With PBEsol, we obtain for the band of the O-C stretch of CH3 bonded to O (the 2nd highest in wavenumber of 3 such; one mode per cell) at the reacting site after the step O-H* + Hf(OMe)4 → O-Hf(OMe)3* + MeOH on α-cristobalite SiO2(101) with 4.9 single silanols per nm² (1.6 nm² cell) (remark: not checked against measurements; the product may have lower forms) a surface-normal component of the infrared intensity per cell of 11 km/mol.